Compound, Symmetry, System, Theory, Remark, Result
CuGaCr4S8, F-43m, "neutral Cr interstitial, 28-atom cell", DFT (LDA), not the ground state, calculated ε(lowest unoccupied) − ε(highest occupied) 0.000 eV
chalcopyrite silver aluminum sulfide, -, "substitutional Te on the Al site (Te_Al), 1 of 10 replaced", DFT-HSE06, -, calculated ε(lowest unoccupied) − ε(highest occupied) 1.141 eV; net μ_spin per cell 1 μ_B; maximum local spin moment 0.281 μ_B
La2HfO5, Cmcm, "neutral Hf vacancy, 48-atom cell", r2SCAN0, -, calculated ε(lowest unoccupied) − ε(highest occupied) 2.795 eV; net μ_spin per cell 4 μ_B; maximum local spin moment 0.754 μ_B
Sr2UCu2S5, No. 12, "neutral Sr vacancy (V_Sr), 30 atoms/cell", DFT-PBEsol, -, calculated ε(lowest unoccupied) − ε(highest occupied) 0.000 eV
In3Ga4AsSb6, No. 8, "neutral Ga vacancy (V_Ga) (site 3 of 4), 42 atoms/cell", DFT-PBEsol, -, calculated ε(lowest unoccupied) − ε(highest occupied) 0.000 eV
In6PAs3Sb2, P-4m2, "neutral P interstitial, 24-atom cell", DFT-r2SCAN, -, calculated ε(lowest unoccupied) − ε(highest occupied) 0.000 eV
In6AlAs2Sb5, No. 8, -, DFT-HSE06, -, calculated ε(lowest unoccupied) − ε(highest occupied) 0.033 eV
Cs5AuO2Se, No. 123, "neutral antisite Se on the Au sublattice (Se_Au), 36 atoms/cell", r2SCAN+D4, "doubtful: differences from other cells or methods may come from unequal k-meshes, smearings or other settings", calculated ε(lowest unoccupied) − ε(highest occupied) 0.000 eV
scandium aluminate perovskite, No. 62, "substitutional Ti on the Sc site (Ti_Sc), 1 of 8 replaced", DD-r2SCANH, -, calculated ε(lowest unoccupied) − ε(highest occupied) 4.300 eV; net μ_spin per cell 1 μ_B; maximum local spin moment 0.820 μ_B
BaCuO6I, No. 149, "substitutional S on the O site (S_O), doped with 16.7% sulfur", DD-r2SCANH, -, calculated ε(lowest unoccupied) − ε(highest occupied) 2.383 eV; net μ_spin per cell 2 μ_B; maximum local spin moment 0.999 μ_B
Cd2OS, P3m1, "N substituting for O, 25% N", r2SCAN+D3(BJ), -, calculated ε(lowest unoccupied) − ε(highest occupied) 0.000 eV
Ga5Al3As4Sb4, Cm, "neutral As vacancy (site 2 of 4), 32-atom cell", DFT-HSE06, -, calculated ε(lowest unoccupied) − ε(highest occupied) 0.000 eV
Ga2AsBi, No. 122, "substitutional Ge on the Bi site (Ge_Bi), doped with 10% germanium", r2SCAN+SOC, -, calculated ε(lowest unoccupied) − ε(highest occupied) 0.000 eV
YSc3In2N6, No. 38, "neutral N vacancy (V_N) (next to 2 In, 3 Sc and 1 Y), 24 atoms/cell", DFT-PBEsol, -, calculated ε(lowest unoccupied) − ε(highest occupied) 0.000 eV
CsZn4P3, P4/mmm, "Ge substituting for P (8-fold site), 1 in 12", r2SCAN+SOC, -, calculated ε(lowest unoccupied) − ε(highest occupied) 0.000 eV
Nb2Co2GaBi, No. 122, "neutral Nb vacancy (V_Nb), 24 atoms/cell", r2SCAN+rVV10, doubtful, calculated ε(lowest unoccupied) − ε(highest occupied) 0.000 eV